Calculated properties

compound & space group & theory & net magnetic moment [μB per formula unit] \\
\hline
MgMnCm2O6 & P21/c & r2SCAN+U & 0.00 \\